Calculated properties

TaAl10 [Fd-3m] by DFT-r2SCAN -> unscreened plasma frequency 2.60 eV, root-mean-square Fermi velocity 3.47 ×10⁵ m/s, ρ_0λ product 29.1 ×10⁻¹⁶ Ω m²
intermetallic Mg₂Au₂Zn [P4/mbm] by DFT-r2SCAN -> unscreened plasma frequency 7.68 eV, root-mean-square Fermi velocity 11.7 ×10⁵ m/s, ρ_0λ product 10.4 ×10⁻¹⁶ Ω m², minimum plasma energy ħω_p 7.67 eV, maximum plasma frequency 7.69 eV, resistivity–mean free path product along the best axis 9.77 ×10⁻¹⁶ Ω m²
HfZrIrCu [F-43m] by DFT-r2SCAN -> unscreened plasma frequency 4.42 eV, root-mean-square Fermi velocity 4.19 ×10⁵ m/s, ρ_0λ product 11.4 ×10⁻¹⁶ Ω m²
intermetallic MgTiNiPt [F4̄3m] by DFT-r2SCAN -> unscreened plasma frequency 1.68 eV, root-mean-square Fermi velocity 2.34 ×10⁵ m/s, ρ_0λ product 42.8 ×10⁻¹⁶ Ω m²
intermetallic CaSc₂Ni₉ [R3̄m] by DFT-r2SCAN -> unscreened plasma frequency 3.04 eV, root-mean-square Fermi velocity 2.58 ×10⁵ m/s, ρ_0λ product 15.1 ×10⁻¹⁶ Ω m², minimum plasma energy ħω_p 2.33 eV, maximum plasma frequency 3.34 eV, resistivity–mean free path product along the best axis 13.2 ×10⁻¹⁶ Ω m²
SrCa6Mg6 [Immm] by DFT-r2SCAN -> unscreened plasma frequency 4.02 eV, root-mean-square Fermi velocity 4.98 ×10⁵ m/s, ρ_0λ product 16.3 ×10⁻¹⁶ Ω m², minimum plasma energy ħω_p 3.55 eV, maximum plasma frequency 4.50 eV, resistivity–mean free path product along the best axis 13.2 ×10⁻¹⁶ Ω m²
NbCoRhIn [F-43m] by DFT-r2SCAN -> unscreened plasma frequency 1.05 eV, root-mean-square Fermi velocity 2.14 ×10⁵ m/s, ρ_0λ product 99.3 ×10⁻¹⁶ Ω m², spin polarization of the current 100 %
LaAgZnGa2 [I-4m2] by DFT-r2SCAN -> unscreened plasma frequency 5.49 eV, root-mean-square Fermi velocity 8.21 ×10⁵ m/s, ρ_0λ product 14.0 ×10⁻¹⁶ Ω m², minimum plasma energy ħω_p 5.13 eV, maximum plasma frequency 6.16 eV, resistivity–mean free path product along the best axis 11.4 ×10⁻¹⁶ Ω m²
intermetallic Ti₃Mn [P4/mmm] by DFT-r2SCAN -> unscreened plasma frequency 3.48 eV, root-mean-square Fermi velocity 2.91 ×10⁵ m/s, ρ_0λ product 12.2 ×10⁻¹⁶ Ω m², minimum plasma energy ħω_p 2.56 eV, maximum plasma frequency 3.86 eV, resistivity–mean free path product along the best axis 10.0 ×10⁻¹⁶ Ω m²
intermetallic TaZn₂Al [P4/mmm] by DFT-r2SCAN -> unscreened plasma frequency 5.27 eV, root-mean-square Fermi velocity 8.78 ×10⁵ m/s, ρ_0λ product 16.7 ×10⁻¹⁶ Ω m², minimum plasma energy ħω_p 5.17 eV, maximum plasma frequency 5.32 eV, resistivity–mean free path product along the best axis 16.5 ×10⁻¹⁶ Ω m²
TaAs [P-6m2] by DFT-r2SCAN -> unscreened plasma frequency 1.94 eV, root-mean-square Fermi velocity 4.23 ×10⁵ m/s, ρ_0λ product 61.5 ×10⁻¹⁶ Ω m², minimum plasma energy ħω_p 1.68 eV, maximum plasma frequency 2.37 eV, resistivity–mean free path product along the best axis 43.6 ×10⁻¹⁶ Ω m²
intermetallic VFe₅Al₄ [P4/mmm] by DFT-r2SCAN -> unscreened plasma frequency 2.20 eV, root-mean-square Fermi velocity 2.77 ×10⁵ m/s, ρ_0λ product 30.5 ×10⁻¹⁶ Ω m², minimum plasma energy ħω_p 1.76 eV, maximum plasma frequency 2.39 eV, resistivity–mean free path product along the best axis 25.3 ×10⁻¹⁶ Ω m²
intermetallic Y₆Mg₂₃Sn [Fm3̄m] by DFT-r2SCAN -> unscreened plasma frequency 2.49 eV, root-mean-square Fermi velocity 3.20 ×10⁵ m/s, ρ_0λ product 29.3 ×10⁻¹⁶ Ω m²
Rb2IrBrCl5 [I4mm] by r2SCAN+rVV10 -> unscreened plasma frequency 1.29 eV, root-mean-square Fermi velocity 1.61 ×10⁵ m/s, ρ_0λ product 49.4 ×10⁻¹⁶ Ω m², spin polarization of the current -100 %
Ca₂Pd₃Ge₄Si [P4̄m2] by DFT-r2SCAN -> unscreened plasma frequency 4.34 eV, root-mean-square Fermi velocity 6.11 ×10⁵ m/s, ρ_0λ product 17.0 ×10⁻¹⁶ Ω m², minimum plasma energy ħω_p 2.93 eV, maximum plasma frequency 4.90 eV, resistivity–mean free path product along the best axis 13.9 ×10⁻¹⁶ Ω m²
ordered Y₂In₀.₅Ga₀.₅ [P2₁/m] by DFT-r2SCAN -> unscreened plasma frequency 1.27 eV, root-mean-square Fermi velocity 2.20 ×10⁵ m/s, ρ_0λ product 73.9 ×10⁻¹⁶ Ω m², minimum plasma energy ħω_p 1.16 eV, maximum plasma frequency 1.34 eV, resistivity–mean free path product along the best axis 64.5 ×10⁻¹⁶ Ω m²
intermetallic YSc₂MgZn₄ [R3̄m] by DFT-r2SCAN -> unscreened plasma frequency 3.71 eV, root-mean-square Fermi velocity 3.98 ×10⁵ m/s, ρ_0λ product 15.3 ×10⁻¹⁶ Ω m², minimum plasma energy ħω_p 3.51 eV, maximum plasma frequency 4.08 eV, resistivity–mean free path product along the best axis 12.5 ×10⁻¹⁶ Ω m²
SrLa5Au6 [Cmmm] by DFT-r2SCAN -> unscreened plasma frequency 4.29 eV, root-mean-square Fermi velocity 5.11 ×10⁵ m/s, ρ_0λ product 14.5 ×10⁻¹⁶ Ω m², minimum plasma energy ħω_p 4.05 eV, maximum plasma frequency 4.67 eV, resistivity–mean free path product along the best axis 12.2 ×10⁻¹⁶ Ω m²
Lu3TlC [Pm-3m] by DFT-r2SCAN -> unscreened plasma frequency 0.97 eV, root-mean-square Fermi velocity 3.80 ×10⁵ m/s, ρ_0λ product 207 ×10⁻¹⁶ Ω m²
NiRhB [Fdd2] by DFT-r2SCAN -> unscreened plasma frequency 3.42 eV, root-mean-square Fermi velocity 3.17 ×10⁵ m/s, ρ_0λ product 14.1 ×10⁻¹⁶ Ω m², minimum plasma energy ħω_p 3.01 eV, maximum plasma frequency 3.76 eV, resistivity–mean free path product along the best axis 11.8 ×10⁻¹⁶ Ω m²
intermetallic Nb₅Rh₆Pd [Immm] by DFT-r2SCAN -> unscreened plasma frequency 3.46 eV, root-mean-square Fermi velocity 2.74 ×10⁵ m/s, ρ_0λ product 13.4 ×10⁻¹⁶ Ω m², minimum plasma energy ħω_p 2.95 eV, maximum plasma frequency 3.98 eV, resistivity–mean free path product along the best axis 10.4 ×10⁻¹⁶ Ω m²
intermetallic Y₄PdPt₂ [R3̄m] by DFT-r2SCAN -> unscreened plasma frequency 3.94 eV, root-mean-square Fermi velocity 4.29 ×10⁵ m/s, ρ_0λ product 14.3 ×10⁻¹⁶ Ω m², minimum plasma energy ħω_p 3.67 eV, maximum plasma frequency 4.07 eV, resistivity–mean free path product along the best axis 13.6 ×10⁻¹⁶ Ω m²
AgAu2Bi2 [P4/mbm] by DFT-r2SCAN -> unscreened plasma frequency 5.58 eV, root-mean-square Fermi velocity 8.49 ×10⁵ m/s, ρ_0λ product 14.1 ×10⁻¹⁶ Ω m², minimum plasma energy ħω_p 5.29 eV, maximum plasma frequency 6.12 eV, resistivity–mean free path product along the best axis 11.9 ×10⁻¹⁶ Ω m²
Ag2In4Ga [C2/m] by DFT-r2SCAN -> unscreened plasma frequency 6.38 eV, root-mean-square Fermi velocity 9.91 ×10⁵ m/s, ρ_0λ product 12.7 ×10⁻¹⁶ Ω m², minimum plasma energy ħω_p 5.67 eV, maximum plasma frequency 6.91 eV, resistivity–mean free path product along the best axis 10.9 ×10⁻¹⁶ Ω m²
SrPdAgSb2 [P4/nmm] by DFT-r2SCAN -> unscreened plasma frequency 3.60 eV, root-mean-square Fermi velocity 6.18 ×10⁵ m/s, ρ_0λ product 24.7 ×10⁻¹⁶ Ω m², minimum plasma energy ħω_p 2.59 eV, maximum plasma frequency 4.01 eV, resistivity–mean free path product along the best axis 20.3 ×10⁻¹⁶ Ω m²
CeNi2Sn2 [P4/nmm] by DFT-r2SCAN -> unscreened plasma frequency 3.29 eV, root-mean-square Fermi velocity 3.61 ×10⁵ m/s, ρ_0λ product 17.7 ×10⁻¹⁶ Ω m², minimum plasma energy ħω_p 3.08 eV, maximum plasma frequency 3.38 eV, resistivity–mean free path product along the best axis 16.7 ×10⁻¹⁶ Ω m²
La₄SbTe₂S [P2/m] by r2SCAN+rVV10 -> unscreened plasma frequency 2.83 eV, root-mean-square Fermi velocity 4.50 ×10⁵ m/s, ρ_0λ product 29.1 ×10⁻¹⁶ Ω m², minimum plasma energy ħω_p 2.46 eV, maximum plasma frequency 3.00 eV, resistivity–mean free path product along the best axis 25.8 ×10⁻¹⁶ Ω m²
La₄Ir₂F (lanthanum iridium fluoride) [Fd3̄m] by DFT-r2SCAN -> unscreened plasma frequency 2.21 eV, root-mean-square Fermi velocity 2.88 ×10⁵ m/s, ρ_0λ product 33.4 ×10⁻¹⁶ Ω m², spin polarization of the current 67 %
Li8Hg2In [R-3m] by DFT-r2SCAN -> unscreened plasma frequency 5.70 eV, root-mean-square Fermi velocity 7.73 ×10⁵ m/s, ρ_0λ product 12.3 ×10⁻¹⁶ Ω m², minimum plasma energy ħω_p 5.17 eV, maximum plasma frequency 5.95 eV, resistivity–mean free path product along the best axis 11.4 ×10⁻¹⁶ Ω m²
intermetallic Mg₂IrAg₂ [I4/mmm] by DFT-r2SCAN -> unscreened plasma frequency 6.16 eV, root-mean-square Fermi velocity 9.32 ×10⁵ m/s, ρ_0λ product 12.5 ×10⁻¹⁶ Ω m², minimum plasma energy ħω_p 5.94 eV, maximum plasma frequency 6.58 eV, resistivity–mean free path product along the best axis 11.6 ×10⁻¹⁶ Ω m²
Li5Au5Ge2 [R-3m] by DFT-r2SCAN -> unscreened plasma frequency 4.63 eV, root-mean-square Fermi velocity 6.72 ×10⁵ m/s, ρ_0λ product 17.9 ×10⁻¹⁶ Ω m², minimum plasma energy ħω_p 2.76 eV, maximum plasma frequency 5.33 eV, resistivity–mean free path product along the best axis 14.5 ×10⁻¹⁶ Ω m²
HfRh5As [P4/mmm] by DFT-r2SCAN -> unscreened plasma frequency 4.66 eV, root-mean-square Fermi velocity 4.48 ×10⁵ m/s, ρ_0λ product 11.6 ×10⁻¹⁶ Ω m², minimum plasma energy ħω_p 4.40 eV, maximum plasma frequency 5.14 eV, resistivity–mean free path product along the best axis 9.48 ×10⁻¹⁶ Ω m²